First-principles data

According to RPBE, In3AlN4 (space group Cm) (+1.5% biaxial strain in the (001) plane, other dimensions held) has an energy relative to the unstrained structure of 5.674 meV/atom and a ⟨σ∥⟩ (tension positive) of 3.859 GPa.

According to LDA, GaIn₂ScO₆ (space group R3, #146) (uniaxial strain ∥ [112̄0]: -2.4%, transverse dimensions constant) (remark: doubtful) has an energy relative to the unstrained structure of 7.349 meV/atom.

At the LDA level, a sheet of GeBi₂Te₄ (biaxially strained in plane by +3%) (remark: doubtful) shows an electron affinity (EA) of 5.54 eV.

At the MACE-MPA-0+D3(BJ) (machine-learned potential) level, TiZn₂GeO₆ (space group R3, #146) shows a formation energy from the elements of -2.14 eV atom⁻¹.